Compound & Space group & System & Functional & Remark & Electron band mass [m_0] & expt. \\
\hline
tetragonal Pb2HFBr2 & P-4m2 & - & HSE06 & - & 0.37 & - \\
KLiCrO4 & I-4 & - & PBEsol & doubtful & 4.72 & - \\
SnZnRb$_{2}$Te$_{4}$ & I-42m, No. 121 & - & HSE06 & - & 0.36 & - \\
Sn5Ge3O8 & P4mm & +2.4% biaxial strain in the (001) plane, other dimensions held & rev-vdW-DF2 & - & 0.30 & - \\
CAsF5N2OS2 & P21/c & - & r2SCAN+rVV10 & - & 4.95 & - \\
potassium tetrachloroaurate & C2/c, No. 15 & lattice parameters set to RbAuCl$_{4}$ values & LDA & doubtful & 4.84 & - \\
lead sulfide & Cmcm, No. 63 & - & mBJ & - & 0.28 & PbS (Fm-3m): electron mass = 0.16 m_e (300 K, n-type, 1-17e17 cm-3, apparent Faraday mass assuming spherical energy surfaces, Faraday rotation) \\
NaCsO$_{2}$ & C2/c, No. 15 & - & LDA & - & 0.72 & - \\
cubic double perovskite strontium aluminum niobate & - & - & HSE06 & - & 0.87 & - \\
monoclinic FeNbO4 & P2/c & +2% biaxial strain in the (001) plane, other dimensions held & r2SCAN & doubtful & 3.47 & - \\
Ag$_{2}$SrTe$_{2}$ & I4/mmm, No. 139 & - & LDA & - & 0.08 & - \\
AlIn$_{4}$CuTe$_{8}$ & P-42m, No. 111 & - & SCAN+rVV10 & - & 0.28 & - \\